{"formula": "niobium-doped WS₂ with a dopant concentration of 10^18.4 cm⁻³, grown at 900 °C and anion share 0", "xc": "Our DFT code (r²SCAN)", "remark": "an upper limit", "base-10 logarithm of the compensating charge per cubic centimeter": 12}
{"formula": "Si, doped with 10^20.12 cm⁻³ B and 10^19.1 cm⁻³ Sn, grown at 800 °C", "xc": "VASP (PBEsol)", "remark": "an upper limit", "base-10 logarithm of the compensating charge per cubic centimeter": 12}
{"formula": "solid solution of 10 mol% GaAs in GaSb, Zn-doped at a level of 10^18.85 cm⁻³, grown under hydrogen (10^−1 bar, 400 °C, anion share 0.7) and thermally annealed at 400 °C", "xc": "HSE (33% exact exchange) defect energies in mass action", "remark": "an upper limit", "base-10 logarithm of the compensating charge per cubic centimeter": 12}
{"formula": "lithium-doped ZnTe with a dopant concentration of 10^16 cm⁻³, grown at 570 °C and anion share 1", "xc": "HSE (33% exact exchange) defect energies in mass action", "remark": "an upper limit", "base-10 logarithm of the compensating charge per cubic centimeter": 12}
{"formula": "nitrogen-doped Cu₂O with a dopant concentration of 10^15 cm⁻³, grown at 670 °C and anion share 0.4", "xc": "Our DFT code (r²SCAN)", "base-10 logarithm of the compensating charge per cubic centimeter": 14.43}
{"formula": "beryllium-doped BAs with a dopant concentration of 10^18.25 cm⁻³, grown at 900 °C and anion share 1", "xc": "VASP (PBEsol with hybrid band edges)", "remark": "an upper limit", "base-10 logarithm of the compensating charge per cubic centimeter": 12}
{"formula": "CuAlO₂:Mg ([Mg] = 10^17.1 cm⁻³, growth temperature 1100 °C, anion share 0.9, Cu share 1)", "xc": "VASP (PBEsol)", "base-10 logarithm of the compensating charge per cubic centimeter": 16.41, "chemical-potential supersaturation [eV]": -1.62}
{"formula": "Ge, doped with 10^19.5 cm⁻³ Ga, grown at 600 °C", "xc": "VASP (PBEsol with hybrid band edges)", "remark": "an upper limit", "base-10 logarithm of the compensating charge per cubic centimeter": 12}
{"formula": "thallium-doped SnS with a dopant concentration of 10^18.75 cm⁻³, grown at 300 °C and anion share 1", "xc": "VASP (PBEsol with hybrid band edges)", "remark": "an upper limit", "base-10 logarithm of the compensating charge per cubic centimeter": 12}
{"formula": "Ga-doped GeSi (5% Si, [Ga] = 10^20.11 cm⁻³) grown at 550 °C", "xc": "VASP (PBEsol)", "remark": "an upper limit", "base-10 logarithm of the compensating charge per cubic centimeter": 12}
{"formula": "Ga-doped SiGe (45% Ge, [Ga] = 10^20 cm⁻³) grown at 600 °C", "xc": "HSE (25% exact exchange in Si, 33% in Ge) defect energies with mass action", "remark": "an upper limit", "base-10 logarithm of the compensating charge per cubic centimeter": 12}